Computed values

crystal & space group & functional & remark & result \\
\hline
PtPb (21-30) surface & P6_3/mmc, #194 & r2SCAN & - & electron work function 4.29 eV \\
Co4Cr2O9 & P321 & Boltzmann equation in the hybrid HSE06 & without scattering by spins & κL,max/κL,min at 300 K (HSE06, BTE) 1.07; phonon thermal conductivity κph at 300 K in the direction of poorest heat conduction, calculated with HSE06 59.0 W/(m·K); average κL at 300 K (HSE06, BTE) 60.40 W/(m·K) \\
Sc2Zr3Sn3B & P63/mcm & r2SCAN & - & average volume per atom 20.5 Å^3/atom \\
Cs3Fe4Co2As6 & Immm, #71 & r2SCAN & - & total magnetic moment per atom 0.00 μ_B/atom \\